Relaxed structures from a DFT study of these cases:
- interstitial Ar in Ta (Im-3m)
- a neutral Ta vacancy in Ta (Im-3m)
- Ar trapped at a vacancy in Ta (Im-3m)
- Ar migration by the interstitial mechanism in Ta (Im-3m)

They can include metastable forms, forms that only their symmetry keeps from distorting, and reference structures, such as a clean host or a free molecule. Many lattices were held, and may come from another functional. Learned potentials proposed many of the starting structures, and made any amorphous part.

A supercell (1 Ar and 108 Ta atoms), relaxed in r2SCAN:
109
Lattice="9.9226 -9.9226 0 9.9226 0 -9.9226 9.9226 0 9.9226" pbc="T T T"
Ta 18.09 -8.164 -8.268
Ta 14.884 -4.961 -8.268
Ta 11.677 -1.757 -8.268
Ar 9.924 -0.001 -8.268
Ta 16.523 -6.589 -6.606
Ta 19.845 -6.602 -6.589
Ta 9.923 -3.319 -6.589
Ta 13.245 -3.332 -6.606
Ta 6.612 0.001 -6.592
Ta 13.233 0.001 -6.592
Ta 9.923 0 -6.001
Ta 14.893 -8.275 -4.963
Ta 11.567 -4.962 -4.962
Ta 14.884 -4.961 -4.97
Ta 18.202 -4.96 -4.961
Ta 14.876 -1.646 -4.964
Ta 18.128 -8.201 -4.865
Ta 21.563 -8.201 -4.865
Ta 8.205 -1.72 -4.865
Ta 11.641 -1.721 -4.865
Ta 13.244 -6.599 -3.333
Ta 16.525 -6.599 -3.28
Ta 19.845 -6.6 -3.265
Ta 6.602 -3.322 -3.281
Ta 9.923 -3.322 -3.265
Ta 13.244 -3.323 -3.28
Ta 16.525 -3.322 -3.333
Ta 6.597 0 -3.263
Ta 13.249 0 -3.263
Ta 9.923 0 -3.185
Ta 14.876 -8.275 -1.651
Ta 24.816 -8.275 -1.651
Ta 11.641 -8.201 -1.749
Ta 8.279 -4.96 -1.652
Ta 11.567 -4.96 -1.652
Ta 18.202 -4.962 -1.652
Ta 21.489 -4.962 -1.652
Ta 18.128 -1.721 -1.749
Ta 4.953 -1.647 -1.65
Ta 14.893 -1.646 -1.65
Ta 18.175 -8.254 -1.606
Ta 21.516 -8.254 -1.606
Ta 14.884 -4.961 -1.644
Ta 8.252 -1.668 -1.606
Ta 11.594 -1.668 -1.606
Ta 6.601 -6.589 -0.008
Ta 9.923 -6.602 -0.025
Ta 13.245 -6.589 -0.008
Ta 16.535 -6.617 0.013
Ta 19.845 -6.613 0.019
Ta 23.157 -6.617 0.013
Ta 6.612 -3.305 0.013
Ta 9.923 -3.308 0.019
Ta 13.234 -3.305 0.013
Ta 16.523 -3.332 -0.008
Ta 19.846 -3.319 -0.025
Ta 23.167 -3.332 -0.008
Ta 3.311 0 -0.022
Ta 6.597 0 0.017
Ta 9.923 0 0.012
Ta 13.249 0 0.017
Ta 16.535 0.001 -0.022
Ta 14.858 -8.271 1.654
Ta 18.184 -8.265 1.654
Ta 21.507 -8.265 1.654
Ta 24.833 -8.271 1.654
Ta 11.678 -8.165 1.654
Ta 8.274 -4.968 1.654
Ta 11.572 -4.968 1.654
Ta 14.884 -4.961 1.654
Ta 18.197 -4.954 1.654
Ta 21.494 -4.954 1.654
Ta 18.091 -1.758 1.654
Ta 4.935 -1.651 1.654
Ta 8.261 -1.657 1.654
Ta 11.585 -1.657 1.654
Ta 14.911 -1.651 1.654
Ta 13.245 -6.589 3.316
Ta 16.535 -6.617 3.295
Ta 19.846 -6.613 3.29
Ta 23.157 -6.617 3.295
Ta 6.612 -3.305 3.296
Ta 9.923 -3.309 3.29
Ta 13.234 -3.305 3.295
Ta 16.524 -3.332 3.316
Ta 6.597 0 3.291
Ta 9.923 0 3.297
Ta 13.249 0 3.291
Ta 18.175 -8.254 4.915
Ta 21.517 -8.254 4.915
Ta 8.252 -1.668 4.915
Ta 11.594 -1.668 4.915
Ta 14.876 -8.275 4.959
Ta 11.567 -4.96 4.961
Ta 14.884 -4.961 4.953
Ta 18.202 -4.962 4.961
Ta 14.893 -1.646 4.959
Ta 9.923 0 6.494
Ta 13.244 -6.599 6.642
Ta 16.525 -6.599 6.589
Ta 19.846 -6.6 6.574
Ta 9.923 -3.322 6.574
Ta 13.244 -3.323 6.589
Ta 6.597 0.001 6.571
Ta 13.249 0 6.571
Ta 18.128 -8.201 8.173
Ta 11.641 -1.721 8.174
Ta 14.884 -4.961 8.278
Ta 9.923 0 9.31

A supercell (1 Ar and 107 Ta atoms), relaxed in r2SCAN:
108
Lattice="9.9226 -9.9226 0 9.9226 0 -9.9226 9.9226 0 9.9226" pbc="T T T"
Ta 14.884 -4.96 -8.283
Ta 11.563 -1.674 -8.273
Ta 18.117 -8.244 -8.183
Ta 16.523 -6.6 -6.592
Ta 19.845 -6.625 -6.615
Ta 9.923 -3.291 -6.632
Ta 13.227 -3.311 -6.614
Ta 6.63 -0.003 -6.621
Ta 13.216 -0.004 -6.621
Ta 9.923 -0.017 -6.525
Ta 14.884 -8.283 -4.961
Ta 11.56 -4.96 -4.966
Ta 14.884 -4.958 -4.961
Ta 18.208 -4.96 -4.956
Ta 8.257 -1.667 -4.955
Ta 11.588 -1.667 -4.956
Ta 14.884 -1.641 -4.961
Ta 18.183 -8.259 -4.948
Ta 21.507 -8.259 -4.948
Ta 13.244 -6.6 -3.329
Ta 16.538 -6.618 -3.301
Ta 19.845 -6.619 -3.292
Ta 23.153 -6.618 -3.301
Ta 6.615 -3.306 -3.304
Ta 9.923 -3.302 -3.303
Ta 13.23 -3.306 -3.304
Ta 16.54 -3.312 -3.309
Ta 6.617 -0.001 -3.299
Ta 9.923 -0.006 -3.294
Ta 13.229 -0.001 -3.299
Ta 14.878 -8.261 -1.66
Ta 18.187 -8.273 -1.655
Ta 21.505 -8.273 -1.655
Ta 24.813 -8.261 -1.66
Ta 11.651 -8.246 -1.738
Ta 8.265 -4.951 -1.659
Ta 11.58 -4.951 -1.659
Ta 18.183 -4.965 -1.657
Ta 21.507 -4.964 -1.657
Ta 4.954 -1.665 -1.664
Ta 14.892 -1.665 -1.664
Ta 18.204 -1.677 -1.652
Ta 14.883 -4.96 -1.639
Ta 8.271 -1.652 -1.647
Ta 11.575 -1.652 -1.647
Ta 19.845 -9.916 0
Ar 9.914 -9.298 0.001
Ta 6.626 -6.627 0
Ta 13.219 -6.628 0
Ta 16.538 -6.618 0
Ta 19.846 -6.637 0
Ta 23.153 -6.617 0
Ta 9.923 -6.514 0
Ta 19.845 -3.383 0
Ta 6.614 -3.303 0
Ta 9.923 -3.299 0
Ta 13.231 -3.304 0
Ta 16.556 -3.292 0
Ta 23.134 -3.291 0
Ta 3.382 -0.016 0
Ta 6.608 -0.005 0
Ta 13.238 -0.005 0
Ta 16.463 -0.017 0
Ta 14.883 -4.96 1.64
Ta 8.271 -1.652 1.647
Ta 11.575 -1.652 1.647
Ta 14.878 -8.261 1.66
Ta 18.187 -8.273 1.655
Ta 21.505 -8.273 1.655
Ta 24.813 -8.261 1.66
Ta 11.651 -8.246 1.737
Ta 8.265 -4.951 1.659
Ta 11.58 -4.951 1.659
Ta 18.183 -4.965 1.658
Ta 21.507 -4.964 1.658
Ta 4.954 -1.665 1.664
Ta 14.892 -1.665 1.664
Ta 18.204 -1.678 1.652
Ta 13.244 -6.6 3.33
Ta 16.538 -6.618 3.302
Ta 19.845 -6.619 3.292
Ta 23.153 -6.618 3.302
Ta 6.615 -3.306 3.304
Ta 9.923 -3.301 3.303
Ta 13.23 -3.306 3.305
Ta 16.54 -3.312 3.309
Ta 6.616 -0.001 3.3
Ta 9.923 -0.006 3.294
Ta 13.229 -0.001 3.3
Ta 18.183 -8.26 4.948
Ta 21.507 -8.259 4.948
Ta 14.884 -8.283 4.961
Ta 11.56 -4.96 4.966
Ta 14.884 -4.958 4.961
Ta 18.208 -4.96 4.957
Ta 8.257 -1.667 4.956
Ta 11.589 -1.667 4.956
Ta 14.884 -1.641 4.962
Ta 9.923 -0.017 6.526
Ta 16.524 -6.6 6.593
Ta 19.845 -6.625 6.616
Ta 9.923 -3.292 6.632
Ta 13.228 -3.311 6.615
Ta 6.629 -0.004 6.621
Ta 13.216 -0.004 6.621
Ta 18.117 -8.244 8.183
Ta 14.884 -4.96 8.283
Ta 11.563 -1.674 8.273

A supercell (1 Ar and 107 Ta atoms), relaxed in r2SCAN:
108
Lattice="9.9226 -9.9226 0 9.9226 0 -9.9226 9.9226 0 9.9226" pbc="T T T"
Ta 14.888 -4.953 -8.283
Ta 11.585 -1.64 -8.282
Ta 18.179 -8.176 -8.178
Ta 16.555 -9.922 -6.615
Ta 13.238 -6.616 -6.617
Ta 16.532 -6.591 -6.593
Ta 9.935 -3.301 -6.621
Ta 13.235 -3.304 -6.618
Ta 19.863 -9.921 -6.527
Ta 14.888 -8.282 -4.954
Ta 18.189 -8.261 -4.953
Ta 21.52 -8.257 -4.958
Ta 11.573 -4.96 -4.961
Ta 14.887 -4.96 -4.961
Ta 18.215 -4.96 -4.961
Ta 8.266 -1.66 -4.953
Ta 11.597 -1.664 -4.958
Ta 14.888 -1.638 -4.968
Ta 16.543 -9.922 -3.294
Ta 19.86 -9.922 -3.298
Ta 23.162 -9.921 -3.309
Ta 9.935 -6.62 -3.302
Ta 13.234 -6.617 -3.304
Ta 16.546 -6.62 -3.302
Ta 19.855 -6.623 -3.299
Ta 6.624 -3.301 -3.302
Ta 9.932 -3.298 -3.299
Ta 13.239 -3.305 -3.306
Ta 16.533 -3.329 -3.33
Ta 3.29 0.001 -3.289
Ta 14.882 -8.263 -1.659
Ta 18.204 -8.267 -1.655
Ta 24.813 -8.264 -1.658
Ta 8.267 -4.952 -1.661
Ta 11.597 -4.957 -1.665
Ta 18.189 -4.968 -1.661
Ta 21.52 -4.964 -1.665
Ta 4.959 -1.658 -1.659
Ta 8.282 -1.654 -1.655
Ta 14.89 -1.657 -1.658
Ta 18.181 -1.743 -1.744
Ta 11.582 -8.283 -1.64
Ta 21.508 -8.273 -1.649
Ta 14.888 -4.967 -1.639
Ta 11.586 -1.648 -1.649
Ta 16.548 -9.921 0
Ta 19.848 -9.921 0
Ta 23.165 -9.921 -0.001
Ta 6.633 -6.614 0
Ta 13.213 -6.633 0
Ta 16.543 -6.628 0
Ta 19.86 -6.624 0
Ta 23.162 -6.613 0
Ta 9.94 -6.526 0
Ta 19.863 -3.395 0
Ta 3.29 -3.288 0
Ta 6.62 -3.293 0
Ta 9.938 -3.297 -0.001
Ta 13.239 -3.307 0
Ta 16.556 -3.307 0
Ta 3.375 0.001 0
Ta 16.438 0.001 0
Ar 19.167 -0.001 0.011
Ta 11.584 -8.281 1.64
Ta 21.508 -8.273 1.648
Ta 14.888 -4.967 1.639
Ta 11.586 -1.648 1.648
Ta 14.882 -8.263 1.659
Ta 18.204 -8.267 1.654
Ta 24.812 -8.264 1.658
Ta 8.266 -4.952 1.66
Ta 11.597 -4.956 1.665
Ta 18.189 -4.968 1.66
Ta 21.52 -4.964 1.665
Ta 4.96 -1.658 1.659
Ta 8.282 -1.654 1.654
Ta 14.889 -1.657 1.657
Ta 18.179 -1.744 1.745
Ta 16.543 -9.921 3.294
Ta 19.86 -9.921 3.297
Ta 23.161 -9.921 3.308
Ta 9.935 -6.619 3.302
Ta 13.235 -6.617 3.304
Ta 16.547 -6.62 3.302
Ta 19.855 -6.623 3.299
Ta 6.624 -3.301 3.302
Ta 9.932 -3.297 3.298
Ta 13.238 -3.304 3.305
Ta 16.532 -3.329 3.33
Ta 3.29 0.001 3.289
Ta 14.889 -8.282 4.954
Ta 18.189 -8.261 4.953
Ta 21.52 -8.257 4.957
Ta 11.573 -4.96 4.961
Ta 14.887 -4.96 4.961
Ta 18.215 -4.961 4.961
Ta 8.266 -1.66 4.953
Ta 11.597 -1.664 4.957
Ta 14.888 -1.638 4.968
Ta 9.94 0.001 6.527
Ta 13.239 -6.616 6.617
Ta 16.534 -6.592 6.593
Ta 9.935 -3.301 6.62
Ta 13.235 -3.303 6.618
Ta 6.634 0.001 6.615
Ta 18.182 -8.179 8.179
Ta 14.888 -4.953 8.283
Ta 11.583 -1.639 8.282
